At the r²SCAN level, Cs2InRhTe2Se2 (space group R-3m) (temperature: 300, doping: 20) shows a Fermi surface complexity factor at 300 K for an electron concentration of 10²⁰ cm⁻³ of 3.6, a ratio of the maximum n-type power factor along the best axis to the worst-axis power factor at the same carrier concentration and 300 K of 17.9, a Nv*K* for holes (p = 10²⁰ cm⁻³, T = 300 K) of 0.5 and a ratio of the maximum p-type power factor along the best axis to the worst-axis power factor at the same carrier concentration and 300 K of 68.0.
At the r²SCAN level, Ge2 Si1 Sn1 (space group I-42d) (temperature: 300, doping: 20) shows a Fermi surface complexity factor at 300 K for an electron concentration of 10²⁰ cm⁻³ of 11.4, a ratio of the maximum n-type power factor along the best axis to the worst-axis power factor at the same carrier concentration and 300 K of 1.5, a Nv*K* for holes (p = 10²⁰ cm⁻³, T = 300 K) of 2.8 and a ratio of the maximum p-type power factor along the best axis to the worst-axis power factor at the same carrier concentration and 300 K of 1.1.